RPBE on r2SCAN geometries run on RhSi (Pnma), dissolved Ni, rich limits set by the pure elements or spontaneous vacancies, ignoring other compounds (remark: not checked against measurements) finished: equilibrium activation energy of diffusion as an interstitial, from its most stable site (Rh-rich) = 2.04 eV, equilibrium activation energy of diffusion as an interstitial, from its most stable site (Si-rich) = 3.62 eV
DFT (r2SCAN) run on TiC (Fm-3m), dissolved Ta, rich limits set by the pure elements or spontaneous vacancies, ignoring other compounds (remark: not checked against measurements; this route is in doubt) finished: equilibrium activation energy of diffusion as an interstitial, from its most stable site (Ti-rich) = 12.36 eV, equilibrium activation energy of diffusion as an interstitial, from its most stable site (C-rich) = 13.16 eV